Simulation summary

CrGeIrMn (space group F-43m) by DFT (r2SCAN) => ΔHf -0.28 eV/atom
Ag2Se2Sr (space group I4/mmm) by DFT (r2SCAN) => ΔHf -0.95 eV/atom
Cu2Pd8Sb (space group C2/m) by DFT (r2SCAN) => ΔHf -0.20 eV/atom
PtZn4Zr5 (space group P4/mmm) by DFT (r2SCAN) => ΔHf -0.45 eV/atom
C16H10N4O2 (space group P-1) by r²SCAN+rVV10 => ΔHf -0.04 eV/atom
Ag3Cl6I2Pu (space group C2/m) by r²SCAN+U => ΔHf -1.07 eV/atom
NpRhS3Tl (space group P21/m) by r²SCAN+rVV10 => ΔHf -1.07 eV/atom
Ga4Mg5Sn (space group P4/mmm) by DFT (r2SCAN) => ΔHf -0.11 eV/atom
Hf6NRu (space group P-1) by DFT (r2SCAN) => ΔHf -0.65 eV/atom
Tl2PbCuF6 (space group P-1) by r²SCAN+U => ΔHf -2.08 eV/atom
Rh3SnB (space group I4/mcm) by DFT (r2SCAN) => ΔHf -0.45 eV/atom
C12H14I2N2O8 (space group P-1) by r²SCAN+rVV10 => ΔHf -0.10 eV/atom
CaGaRhY (space group Amm2) by DFT (r2SCAN) => ΔHf -0.65 eV/atom
C7H10NO6P (space group P-1) by r²SCAN+rVV10 => ΔHf -0.75 eV/atom
FrSe3YZn (space group Cmcm) by r²SCAN+rVV10 => ΔHf -1.64 eV/atom
AgCsLa2S4 (space group Cmcm) by r²SCAN+rVV10 => ΔHf -1.93 eV/atom
LuTiGe (space group P4/nmm) by DFT (r2SCAN) => ΔHf -0.78 eV/atom
CsRbNpO4 (space group I4mm) by DFT (r2SCAN) => ΔHf -2.70 eV/atom
C2SSnZr4 (space group P-6m2) by DFT (r2SCAN) => ΔHf -1.22 eV/atom
LiCu(SO4)F (space group C2/c) by DFT (r2SCAN) => ΔHf -1.70 eV/atom
Pd4SiSn (space group Pnma) by DFT (r2SCAN) => ΔHf -0.62 eV/atom
KNi3O11P3 (space group P21/c) by r²SCAN+U => ΔHf -2.17 eV/atom
Am2Bi (space group I4/mmm) by r²SCAN+rVV10 => ΔHf -0.77 eV/atom
C14H24CuN2O10S4 (space group P-1) by r²SCAN+rVV10 => ΔHf -0.42 eV/atom